{"formula": "aqueous cleavage of the Zn-O bond of Zn(OH)(H2O)2-OZn(OH)(H2O)2 (a cluster model of an oxide of In, Ga, Zn or Sn, such as IGZO or ITO) by HF with H3O⁺", "case": "3 further explicit waters, etchant at 1 mol/L, its parts already together, a path on which the metal first binds the new group", "xc": "PBE0-D3(BJ)/SMD//B3LYP-D4", "remark": "this method missed its lab check; the change with temperature is unreliable; the metal has fewer neighbors than in many solids, so may react far more easily than its film; the metal may hold too few waters; ωB97M-V's barriers on metals are below measured ones; forms with a further bridge, which can be much lower, were left out", "log10 of the Eyring rate per bond in s⁻¹ (80 °C, 1 mol/L of preassociated etchant)": 7.3}
{"formula": "aqueous acid hydrolysis with H3O⁺ of the Ti–O bond of Ti(OH)3–OSi(OH)3 (cluster model of Ti silicate)", "case": "3 further explicit waters, etchant at 1 mol/L, hydrolysis", "xc": "LC-ωPBE-D3(BJ)/SMD//B3LYP-D4", "remark": "this method missed its lab check; the change with temperature is unreliable; the metal has fewer neighbors than in many solids, so may react far more easily than its film; the metal may hold too few waters; ωB97M-V's barriers on metals are below measured ones; forms with a further bridge, which can be much lower, were left out", "log10 of the Eyring rate per bond in s⁻¹ (80 °C, 1 mol/L of etchant)": 7.2, "log10 of the Eyring rate per bond in s⁻¹ (160 °C, 1 mol/L of etchant)": 6.2}
{"formula": "Ge–H bond of GeH2(SiH3)–H, a SiGe cluster model, cleaved by water with H3PO4 assisting, in water", "case": "3 further explicit waters, etchant at 1 mol/L, direct path with no adduct", "xc": "LC-ωPBE-D3(BJ)/SMD//B3LYP-D4", "remark": "this method missed its lab check; the change with temperature is unreliable; ωB97M-V's barriers for Ge and SiGe are far above those from measured etch rates", "log10 of the Eyring rate per bond in s⁻¹ (80 °C, 1 mol/L of etchant)": -12.0, "log10 of the Eyring rate per bond in s⁻¹ (160 °C, 1 mol/L of etchant)": -9.1}
{"formula": "aqueous reaction in which a water molecule, assisted by H3PO4, cleaves the Ge-H bond of GeH3-H", "case": "3 further explicit waters, etchant at 1 mol/L, direct path with no adduct", "xc": "r2SCAN-D4/SMD//B3LYP-D4", "remark": "this method missed its lab check; the change with temperature is unreliable; ωB97M-V's barriers for Ge and SiGe are far above those from measured etch rates", "log10 of the Eyring rate per bond in s⁻¹ (80 °C, 1 mol/L of etchant)": -10.4, "log10 of the Eyring rate per bond in s⁻¹ (160 °C, 1 mol/L of etchant)": -7.4}
{"formula": "Ta–O bond scission in TaO(OH)2-OTaO(OH)2, a molecular model of Ta2O5, via acidic hydrolysis with H3O⁺ in water", "case": "2 further explicit waters, etchant at 1 mol/L, hydrolysis", "xc": "r2SCAN-D4/SMD//B3LYP-D4", "remark": "this method missed its lab check; the change with temperature is unreliable; rough, as its top isn't a saddle; the metal has fewer neighbors than in many solids, so may react far more easily than its film; the metal may hold too few waters; ωB97M-V's barriers on metals are below measured ones; forms with a further bridge, which can be much lower, were left out", "log10 of the Eyring rate per bond in s⁻¹ (80 °C, 1 mol/L of etchant)": 4.7, "log10 of the Eyring rate per bond in s⁻¹ (160 °C, 1 mol/L of etchant)": 6.3}
{"formula": "the aqueous cleavage of the Si-N bond of Si(OH)3-NHSi(NH2)3 (a cluster model of silicon nitride) by OH⁻", "case": "3 further explicit waters, etchant at 1 mol/L, associative path", "xc": "r2SCAN-D4/SMD//B3LYP-D4", "remark": "this method missed its lab check; the change with temperature is unreliable; ωB97M-V's Si-N barriers are far below those from measured etch rates", "log10 of the Eyring rate per bond in s⁻¹ (80 °C, 1 mol/L of etchant)": 4.2}
{"formula": "aqueous cleavage of the Si-C bond of Si(OH)2-CH2 in the ring Si(OH)2CH2(SiH2CH2) (a cluster model of SiC or SiCO) by OH⁻", "case": "3 further explicit waters, etchant at 1 mol/L, associative path", "xc": "r2SCAN-D4/SMD//B3LYP-D4", "remark": "this method missed its lab check; the change with temperature is unreliable", "log10 of the Eyring rate per bond in s⁻¹ (80 °C, 1 mol/L of etchant)": 5.0}
{"formula": "the aqueous oxidation of the Si-Ge bond of SiF3-Ge(GeH3)3 (a cluster model of SiGe) by H2O2", "case": "3 further explicit waters, etchant at 1 mol/L, multistep oxidation", "xc": "r2SCAN-D4/SMD//B3LYP-D4", "remark": "this method missed its lab check; the change with temperature is unreliable; ωB97M-V's barriers for Ge and SiGe are far above those from measured etch rates", "log10 of the Eyring rate per bond in s⁻¹ (80 °C, 1 mol/L of etchant)": 7.3}
{"formula": "H3PO4-mediated Si–O bond scission in the SiO2 model cluster SiF3-OSiH3 in water", "case": "4 further explicit waters, etchant at 1 mol/L, associative path", "xc": "PBE0-D3(BJ)/SMD//B3LYP-D4", "remark": "this method missed its lab check; the change with temperature is unreliable", "log10 of the Eyring rate per bond in s⁻¹ (80 °C, 1 mol/L of etchant)": 4.1, "log10 of the Eyring rate per bond in s⁻¹ (160 °C, 1 mol/L of etchant)": 3.7}
{"formula": "the aqueous cleavage of the Si-H bond of SiH(GeH3)(OH)-H (a cluster model of SiGe) by OH⁻", "case": "3 further explicit waters, etchant at 1 mol/L, associative path", "xc": "LC-ωPBE-D3(BJ)/SMD//B3LYP-D4", "remark": "this method missed its lab check; the change with temperature is unreliable", "log10 of the Eyring rate per bond in s⁻¹ (80 °C, 1 mol/L of etchant)": 3.8}
{"formula": "HF-mediated Si–O bond scission in the SiO2 model cluster Si(OH)2F-OSi(OH)3 in water", "case": "2 further explicit waters, etchant at 1 mol/L, associative path", "xc": "DLPNO-CCSD(T)/CBS//B3LYP-D4 plus ωB97M-V/SMD solvation", "remark": "this method missed its lab check; the change with temperature is unreliable", "log10 of the Eyring rate per bond in s⁻¹ (80 °C, 1 mol/L of etchant)": 3.3}
{"formula": "aqueous Si-O bond cleavage of SiF3-OAl(OH)3⁻ (Al silicate cluster model) by OH⁻", "case": "3 further explicit waters, etchant at 1 mol/L, associative path", "xc": "PBE0-D3(BJ)/SMD//B3LYP-D4", "remark": "this method missed its lab check; the change with temperature is unreliable; continuum solvation is poor at so high a charge; the metal has fewer neighbors than in many solids, so may react far more easily than its film; the metal may hold too few waters; forms with a further bridge, which can be much lower, were left out", "log10 of the Eyring rate per bond in s⁻¹ (80 °C, 1 mol/L of etchant)": 1.7}
{"formula": "Sc–O bond cleavage in Sc(OH)F(H2O)-OSc(OH)2(H2O) (a cluster model of Sc2O3) by F⁻ in aqueous solution", "case": "3 further explicit waters, etchant at 1 mol/L, a path on which the metal first binds the new group", "xc": "PBE0-D3(BJ)/SMD//B3LYP-D4", "remark": "this method missed its lab check; the change with temperature is unreliable; the metal has fewer neighbors than in many solids, so may react far more easily than its film; the metal may hold too few waters; ωB97M-V's barriers on metals are below measured ones; forms with a further bridge, which can be much lower, were left out", "log10 of the Eyring rate per bond in s⁻¹ (80 °C, 1 mol/L of etchant)": 6.6}
{"formula": "the aqueous cleavage of the Si-C bond of SiF3-CH2Si(OH)3 (a cluster model of SiC or SiCO) by F⁻", "case": "3 further explicit waters, etchant at 1 mol/L, associative path", "xc": "ωB97M-V/C-PCM//B3LYP-D4", "remark": "this method missed its lab check; the change with temperature is unreliable", "log10 of the Eyring rate per bond in s⁻¹ (80 °C, 1 mol/L of etchant)": -5.7}
{"formula": "H3PO4-mediated Al–O bond scission in the Al2O3 model cluster AlCl2(H2O)-OAl(OH)2(H2O) in water", "case": "3 further explicit waters, etchant at 1 mol/L, a path on which the metal first binds the new group", "xc": "LC-ωPBE-D3(BJ)/SMD//B3LYP-D4", "remark": "this method missed its lab check; the change with temperature is unreliable; the metal has fewer neighbors than in many solids, so may react far more easily than its film; the metal may hold too few waters; ωB97M-V's barriers on metals are below measured ones; forms with a further bridge, which can be much lower, were left out", "log10 of the Eyring rate per bond in s⁻¹ (80 °C, 1 mol/L of etchant)": 7.9, "log10 of the Eyring rate per bond in s⁻¹ (160 °C, 1 mol/L of etchant)": 8.7}
{"formula": "breaking of the Si–O bond (Si(OH)2-O in ring Si(OH)2O(SiH2O)4, cluster model of SiO2) by the HF2⁻ anion in aqueous solution", "case": "3 further explicit waters, etchant at 1 mol/L, associative path", "xc": "ωB97M-V/C-PCM//B3LYP-D4", "remark": "this method missed its lab check; the change with temperature is unreliable; rough, as its top isn't a saddle", "log10 of the Eyring rate per bond in s⁻¹ (80 °C, 1 mol/L of etchant)": 4.9}
{"formula": "aqueous cleavage of the Ge-Ge bond of GeH3-GeH3 (a cluster model of germanium) by OH⁻ with N(CH3)4⁺", "case": "3 further explicit waters, etchant at 1 mol/L, its parts already together, direct path with no adduct", "xc": "r2SCAN-D4/SMD//B3LYP-D4", "remark": "this method missed its lab check; the change with temperature is unreliable; a structure keeps a stray imaginary mode; ωB97M-V's barriers for Ge and SiGe are far above those from measured etch rates", "log10 of the Eyring rate per bond in s⁻¹ (80 °C, 1 mol/L of preassociated etchant)": -1.7}
{"formula": "the aqueous oxidation of the Si-Ge bond of Si(OH)3-GeH3 (a cluster model of SiGe) by H2O2 with F⁻", "case": "3 further explicit waters, etchant at 1 mol/L, its parts already together, multistep oxidation", "xc": "ωB97M-V/C-PCM//B3LYP-D4", "remark": "this method missed its lab check; the change with temperature is unreliable; ωB97M-V's barriers for Ge and SiGe are far above those from measured etch rates", "log10 of the Eyring rate per bond in s⁻¹ (80 °C, 1 mol/L of preassociated etchant)": 5.6}
{"formula": "Ge-Ge bond breaking in Ge(OH)-Ge by OH⁻ in water, corner site, ten-atom Ge cage with H termination, (111)-face cluster model", "case": "3 further explicit waters, etchant at 1 mol/L, direct path with no adduct", "xc": "ωB97M-V/C-PCM//B3LYP-D4", "remark": "this method missed its lab check; the change with temperature is unreliable; ωB97M-V's barriers for Ge and SiGe are far above those from measured etch rates", "log10 of the Eyring rate per bond in s⁻¹ (80 °C, 1 mol/L of etchant)": -0.6}
{"formula": "aqueous cleavage of the Si-Sb bond of SiH2(OH)-SbH2 (a cluster model of antimony-doped silicon) by water (helped by H3PO4)", "case": "3 further explicit waters, etchant at 1 mol/L, direct path with no adduct", "xc": "ωB97M-V/C-PCM//B3LYP-D4", "remark": "this method missed its lab check; the change with temperature is unreliable", "log10 of the Eyring rate per bond in s⁻¹ (80 °C, 1 mol/L of etchant)": 0.1, "log10 of the Eyring rate per bond in s⁻¹ (160 °C, 1 mol/L of etchant)": 0.6}
{"formula": "the aqueous cleavage of the Si-O bond of Si(OSiH3)F2-OSiH3 (a cluster model of SiO2) by water", "case": "2 further explicit waters, in pure water, associative path", "xc": "DLPNO-CCSD(T)/CBS//B3LYP-D4 plus ωB97M-V/SMD solvation", "remark": "this method missed its lab check; the change with temperature is unreliable", "log10 of the Eyring rate per bond in s⁻¹ (80 °C, in pure water)": 0.6, "log10 of the Eyring rate per bond in s⁻¹ (160 °C, in pure water)": 1.0}
{"formula": "the aqueous cleavage of the Si-O bond of Si(OH)3-OSi(OSiH3)3 (a cluster model of SiO2) by acid hydrolysis with H3O⁺", "case": "3 further explicit waters, etchant at 1 mol/L, associative path", "xc": "LC-ωPBE-D3(BJ)/SMD//B3LYP-D4", "remark": "this method missed its lab check; the change with temperature is unreliable; probably too high, as the hydronium must stay beside the bond", "log10 of the Eyring rate per bond in s⁻¹ (80 °C, 1 mol/L of etchant)": -1.9, "log10 of the Eyring rate per bond in s⁻¹ (160 °C, 1 mol/L of etchant)": -1.2}
{"formula": "hydrolytic Ge–O scission in aqueous acid (H3O⁺) of the Ge(OH)3-OSiH3 cluster representing the oxide of SiGe", "case": "4 further explicit waters, etchant at 1 mol/L, associative path", "xc": "LC-ωPBE-D3(BJ)/SMD//B3LYP-D4", "remark": "this method missed its lab check; the change with temperature is unreliable; probably too high, as the hydronium must stay beside the bond", "log10 of the Eyring rate per bond in s⁻¹ (80 °C, 1 mol/L of etchant)": 2.5, "log10 of the Eyring rate per bond in s⁻¹ (160 °C, 1 mol/L of etchant)": 2.3}
{"formula": "the aqueous cleavage of the Ge-Si bond of Ge(OH)2-Si on an edge of a ten-atom cage cut from silicon and capped with H, as on a (100) face, with Si elsewhere (a cluster model of SiGe) by F⁻", "case": "3 further explicit waters, etchant at 1 mol/L, associative path", "xc": "PBE0-D3(BJ)/SMD//B3LYP-D4", "remark": "this method missed its lab check; the change with temperature is unreliable; ωB97M-V's barriers for Ge and SiGe are far above those from measured etch rates", "log10 of the Eyring rate per bond in s⁻¹ (80 °C, 1 mol/L of etchant)": -6.1}